Computed values

At the r2SCAN level, ScNb2AlC2 (P63/mmc) shows a bulk modulus of 178 GPa, an elastic shear modulus of 138 GPa and a Young modulus of 329 GPa.
At the r2SCAN level, elpasolite Cs2KLuF6 shows a bulk modulus of 35 GPa, an elastic shear modulus of 18 GPa and a Young modulus of 46 GPa.
At the r²SCAN+rVV10 level, RbB2F7 (C2) shows a bulk modulus of 14 GPa, an elastic shear modulus of 4 GPa and a Young modulus of 12 GPa.
At the r²SCAN+rVV10 level, PbThTe (P4/nmm) shows a bulk modulus of 75 GPa, an elastic shear modulus of 41 GPa and a Young modulus of 105 GPa.
At the r2SCAN level, NaAlSi2S6 (Cc) shows a bulk modulus of 22 GPa, an elastic shear modulus of 9 GPa and a Young modulus of 24 GPa.
At the r2SCAN level, CrB-type ThIr shows a bulk modulus of 139 GPa, an elastic shear modulus of 21 GPa and a Young modulus of 61 GPa.
According to r2SCAN, Na4MgCr3O12 (I-4) has a bulk modulus of 55 GPa, an elastic shear modulus of 23 GPa and a Young modulus of 61 GPa.
According to r2SCAN, PaZrTc2 (Fm-3m) has a bulk modulus of 170 GPa, an elastic shear modulus of 40 GPa and a Young modulus of 111 GPa.
At the r2SCAN level, Li3NbO4 (lithium orthoniobate) (Cmcm) shows a bulk modulus of 61 GPa, an elastic shear modulus of 21 GPa and a Young modulus of 58 GPa.
According to r2SCAN, HgSiF6 (mercuric hexafluorosilicate) (R-3) has a bulk modulus of 32 GPa, an elastic shear modulus of 15 GPa and a Young modulus of 39 GPa.